Calculated properties

1. reactant complex for WCl₅ + cyclo[OSiH₂OSiH₂OSiH₂OSiH₂] → W(OSiH₂OSiH₂OSiH₂OSiH₂Cl)Cl₄ in the gas phase, doublet; second reactant: a molecular model of a siloxane ring of four Si; surface modeled: silica: r²SCAN-D4//ωB97X-D3(BJ) (remark: not checked against measurements; strong spin-orbit coupling is left out) enthalpy at 298 K relative to the separated reactants -36.0 kJ/mol
2. pre-reactive complex for the protonolysis reaction Ta(CH₃)(OH)₂Cl₂ + H₂O → Ta(OH)₃Cl₂ + CH₄ in the gas phase, multiplicity: singlet: r²SCAN-D4//ωB97X-D3(BJ) (remark: not checked against measurements) enthalpy at 298 K relative to the separated reactants -48.7 kJ/mol
3. RuCl₂(CO)₃···SiF₂ reactant complex on the gas-phase insertion pathway to Ru(SiClF₂)Cl(CO)₃, multiplicity: singlet: r²SCAN-D4//ωB97X-D3(BJ) (remark: not checked against measurements) enthalpy at 298 K relative to the separated reactants -91.1 kJ/mol
4. the reactant complex of the gas-phase ligand exchange TiHCpCl2 + AlH3 → TiH2CpCl + AlH2Cl, singlet: ωB97M-V//ωB97X-D3(BJ) (remark: not checked against measurements) enthalpy at 298 K relative to the separated reactants -100.9 kJ/mol
5. pre-reactive complex for the protonolysis reaction HfCl₄ + PH₃ → Hf(PH₂)Cl₃ + HCl in the gas phase, multiplicity: singlet: ωB97M-V//ωB97X-D3(BJ) (remark: not checked against measurements) enthalpy at 298 K relative to the separated reactants -38.5 kJ/mol
6. the product complex of the gas-phase ligand exchange PtCl2(CO)2 + Al(C2H5)3 → Pt(C2H5)Cl(CO)2 + Al(C2H5)2Cl, singlet: PW6B95-D3(BJ)//ωB97X-D3(BJ) (remark: not checked against measurements; a run didn't converge) enthalpy at 298 K relative to the separated reactants -201.6 kJ/mol
7. intermediate of the gas-phase protolysis Ru(CH2CHCH2)2(cod) + HI → Ru(CH2CHCH2)(cod)I + CH3CHCH2, singlet, whose only reacting bonds are the old Ru-C and the new H-C; cod: 1,5-cyclooctadiene: PBE0-D3(BJ)//ωB97X-D3(BJ) (remark: not checked against measurements) enthalpy at 298 K relative to the separated reactants 17.0 kJ/mol
8. pre-reaction complex for the gas-phase abstraction reaction Ti(CH₃)Cl₃ + SiCl₃ → Ti(CH₃)Cl₂ + SiCl₄, doublet spin state: PBE0-D3(BJ)//ωB97X-D3(BJ) (remark: not checked against measurements) enthalpy at 298 K relative to the separated reactants -24.4 kJ/mol
9. product complex of the gas-phase protolysis InCp + HI → InI + CpH, multiplicity: singlet: r²SCAN-D4//ωB97X-D3(BJ) (remark: not checked against measurements) enthalpy at 298 K relative to the separated reactants -74.1 kJ/mol
10. the reactant complex of the gas-phase ligand exchange MoO2Cl2 + Ga(CH3)3 → MoO2(CH3)Cl + Ga(CH3)2Cl, singlet: r²SCAN-D4//ωB97X-D3(BJ) (remark: not checked against measurements) enthalpy at 298 K relative to the separated reactants -27.9 kJ/mol
11. pre-reactive complex for the protonolysis reaction TaI₅ + PH₃ → Ta(PH₂)I₄ + HI in the gas phase, multiplicity: singlet: PW6B95-D3(BJ)//ωB97X-D3(BJ) (remark: not checked against measurements) enthalpy at 298 K relative to the separated reactants -79.4 kJ/mol
12. intermediate species in the gas-phase formation of Al(GeH₂Cl)Cl₂ from AlCl₃ and GeH₂ via insertion, S = 0, new bonds formed and old bonds not yet broken: ωB97M-V//ωB97X-D3(BJ) (remark: not checked against measurements) enthalpy at 298 K relative to the separated reactants -112.7 kJ/mol